Calculated properties

Crystal, Symmetry, System, Theory, Height relative to the unrelaxed terrace [Å], Closest F-Cu contact [Å]
Cu, Fm-3m, "F atom adsorption on the (111) surface, surface: vicinal (332) (unreconstructed), step: B (close-packed, triangular microfacet), terrace width: 11.7 Å, coverage: 1 F/7.6 Å of step, site: mid-terrace fcc hollow, coordination: 3 Cu_terrace", DFT (PBEsol), 1.38, 2.06